r²SCAN run on Ti4ON3 (Pm-3m, #221) finished: net moment = 0.00 μB per atom